First-principles data

At the r²SCAN+rVV10 level, rock-salt RbH [Fm$\bar{3}$m] shows a net magnetization of 0.00 μB per atom. At the DFT-r2SCAN level, orthorhombic WScB$_4$ [Immm] shows a net magnetization of 0.00 μB per atom. At the r²SCAN+rVV10 level, Na2HfCl6 [R-3] shows a net magnetization of 0.00 μB per atom. According to DFT-PBE, Ca3Au4 [Pmma] has a net magnetization of 0.00 μB per atom. At the r²SCAN+rVV10 level, rhombohedral Mo$_6$PbSe$_8$ [R$\bar{3}$] shows a net magnetization of 0.00 μB per atom. According to DFT-r2SCAN, cubic AuCaLi [F$\bar{4}$3m] has a net magnetization of 0.00 μB per atom. According to r²SCAN+rVV10, monoclinic PbBaSi$_2$O$_6$ [P2$_1$] has a net magnetization of 0.00 μB per atom. At the DFT-r2SCAN level, DyNi2BeSi [P4/nmm, tetragonal] (remark: 4f moments left out) shows a net magnetization of 0.00 μB per atom. At the DFT-r2SCAN level, orthorhombic Ni$_8$Pa$_2$P [Amm2] shows a net magnetization of 0.00 μB per atom. At the DFT-r2SCAN level, orthorhombic SrBa$_2$Sb$_2$ [Pnma] shows a net magnetization of 0.00 μB per atom. According to r²SCAN+rVV10, rhombohedral CaCsPO$_4$ [R3] has a net magnetization of 0.00 μB per atom. According to DFT-r2SCAN, rhombohedral TaAsS$_2$ [R$\bar{3}$m] (remark: the magnetic order is undecided) has a net magnetization of 0.17 μB per atom. According to DFT-r2SCAN, orthorhombic FeTaP [Pnma] has a net magnetization of 0.00 μB per atom. At the r²SCAN+rVV10 level, CsCuH2S2 [P21/c] shows a net magnetization of 0.00 μB per atom. According to HSE06+D3, KLiSb2O6 [R3] has a net magnetization of 0.00 μB per atom. At the DFT-r2SCAN level, tetragonal HgNaKO$_2$ [P4/nmm] shows a net magnetization of 0.00 μB per atom. According to DFT-r2SCAN, hexagonal Cs$_2$S$_2$O$_6$ [P6$_3$mc] has a net magnetization of 0.00 μB per atom. At the r²SCAN+rVV10 level, rhombohedral CdBa$_2$B$_6$O$_{12}$ [R$\bar{3}$] shows a net magnetization of 0.00 μB per atom. At the r²SCAN+rVV10 level, tetragonal GeAs [I4mm] shows a net magnetization of 0.00 μB per atom. According to DFT-r2SCAN, rhombohedral AlNi$_2$Pu [R$\bar{3}$m] has a net magnetization of 0.00 μB per atom. At the DFT-PBE level, tetragonal Pt$_6$Sb$_2$P [I4/mmm] shows a net magnetization of 0.00 μB per atom. According to DFT-r2SCAN, rhombohedral Sn$_3$Rh$_2$Mg [R3m] has a net magnetization of 0.00 μB per atom. At the DFT-r2SCAN level, orthorhombic ZnLa$_2$O$_4$ [Cmce] shows a net magnetization of 0.00 μB per atom. At the DFT-r2SCAN level, monoclinic Ga$_2$BeO$_4$ [P2$_1$/m] shows a net magnetization of 0.00 μB per atom.